CoFeTe2 (space group P-4m2, #115) by rev-vdW-DF2 => lattice constant a 3.785 Å, lattice constant c 5.956 Å, density 7.201 g/cm³, mean distance to the nearest neighbour 2.466 Å, mean spacing of the layers 5.956 Å